Calculated properties

With r2SCAN molecular dynamics, we obtain for a recoiling As atom in InGaAs2 (CuAu-ordered zinc blende structure, bonded to 2 Ga and 2 In, 144-atom cell at 0 K, kicked along [-1 0.25 0.08], 41° from pointing at a bonded neighbour, on a line that passes 1.6 Å from the Ga atom 1.9 Å ahead) a peak kinetic energy of any non-PKA atom (17.2 eV recoil) of 2.5 eV.
With r2SCAN molecular dynamics, we obtain for a primary O recoil in hafnium dioxide (baddeleyite structure, monoclinic angle β = 99°, a < b < c, 0 K, cell size 192 atoms, knock-on atom 4-coordinated by hafnium, initial momentum tilted about 3° from [100] and 61° from one of its outward bond vectors, recoil axis offset 1.1 Å from the oxygen atom 2.8 Å ahead) a peak kinetic energy of any non-PKA atom (35.7 eV recoil) of 3.9 eV, a peak kinetic energy of any non-PKA atom (39.1 eV recoil) of 4.1 eV and a peak kinetic energy of any non-PKA atom (42.8 eV recoil) of 4.2 eV.
With r2SCAN molecular dynamics, we obtain for a primary N recoil in boron nitride (F-43m, no. 216) (primary knock-on atom with 4 bonds to B, initial velocity along [0.75 0.4 1], 54° from head-on with a bonded neighbor, aimed 0.9 Å wide of the N atom 2.4 Å ahead, 184-atom system at 0 K) a peak kinetic energy of any non-PKA atom (11.9 eV recoil) of 0.8 eV, a peak kinetic energy of any non-PKA atom (17.2 eV recoil) of 1.4 eV, a peak kinetic energy of any non-PKA atom (20.6 eV recoil) of 1.7 eV, a peak kinetic energy of any non-PKA atom (24.8 eV recoil) of 1.9 eV, a peak kinetic energy of any non-PKA atom (29.7 eV recoil) of 3.0 eV and a peak kinetic energy of any non-PKA atom (32.6 eV recoil) of 4.0 eV.
With r2SCAN molecular dynamics, we obtain for a primary O recoil in IGZO (layered, Ga/Zn-ordered structure, axes b < a < c, bonded to 2 Ga and 2 Zn, 182-atom cell at 0 K, kicked about 3° off [010], 33° from pointing at a bonded neighbour, on a line that passes 0.2 Å from the O atom 3.3 Å ahead) (remark: may be off, as a trajectory didn't conserve energy well) a peak kinetic energy of any non-PKA atom (17.2 eV recoil) of 2.2 eV.
With r2SCAN molecular dynamics, we obtain for a primary Si recoil in disilicon dinitride oxide (sinoite, axes c < b < a, struck atom with 3 N and 1 O bonds, 200-atom supercell at 0 K, kick about 3° off the outward extension of one bond, away from its neighbour, 68° from aiming at a bonded neighbour, 81° from the c axis, straight-line impact parameter 1.6 Å relative to the N atom 0.7 Å ahead) a peak kinetic energy of any non-PKA atom (11.9 eV recoil) of 2.1 eV, a peak kinetic energy of any non-PKA atom (14.3 eV recoil) of 2.4 eV, a peak kinetic energy of any non-PKA atom (17.2 eV recoil) of 2.9 eV, a peak kinetic energy of any non-PKA atom (18.8 eV recoil) of 3.0 eV, a peak kinetic energy of any non-PKA atom (20.6 eV recoil) of 2.8 eV and a peak kinetic energy of any non-PKA atom (22.6 eV recoil) of 2.8 eV.
Calculations on a recoiling F atom in AlF3 (α-AlF3 structure, bonded to 2 Al, 176-atom cell at 0 K, kicked along [-0.58 -0.37 0.94 1], 82° from pointing at a bonded neighbour, on a line that passes 0.9 Å from the F atom 2.8 Å ahead) with r2SCAN molecular dynamics yield a peak kinetic energy of any non-PKA atom (11.9 eV recoil) of 3.5 eV, a peak kinetic energy of any non-PKA atom (14.3 eV recoil) of 4.7 eV, a peak kinetic energy of any non-PKA atom (17.2 eV recoil) of 5.9 eV, a peak kinetic energy of any non-PKA atom (18.8 eV recoil) of 6.6 eV and a peak kinetic energy of any non-PKA atom (20.6 eV recoil) of 7.3 eV.
With r2SCAN molecular dynamics, we obtain for a recoiling Mo atom in MoS2 (2H polytype, bonded to 6 S, 150-atom cell at 0 K, at r2SCAN+rVV10's lattice, kicked about 3° off [10-10], 65° from pointing at a bonded neighbour, on a line that passes 1.4 Å from the Mo atom 2.8 Å ahead) a peak kinetic energy of any non-PKA atom (6.91 eV recoil) of 0.3 eV, a peak kinetic energy of any non-PKA atom (11.9 eV recoil) of 1.9 eV, a peak kinetic energy of any non-PKA atom (14.3 eV recoil) of 2.0 eV, a peak kinetic energy of any non-PKA atom (17.2 eV recoil) of 2.8 eV, a peak kinetic energy of any non-PKA atom (20.6 eV recoil) of 3.7 eV and a peak kinetic energy of any non-PKA atom (24.8 eV recoil) of 4.8 eV.
With r2SCAN molecular dynamics, we obtain for a primary In recoil in indium(III) phosphide (F-43m, no. 216) ([-1 -0.72 0.65] recoil in a 144-atom cell at 0 K, 4-fold P coordination, launched 11° from the vector to a bonded neighbour, initial line of flight passing 0.5 Å from the P atom 2.5 Å ahead) a peak kinetic energy of any non-PKA atom (17.2 eV recoil) of 8.2 eV.